Sn2Rh2Ba (space group I4/mmm) by r²SCAN => calculated band gap 0.00 eV
ReWS3Te (space group P3m1) by optB86b-vdW => calculated band gap 0.00 eV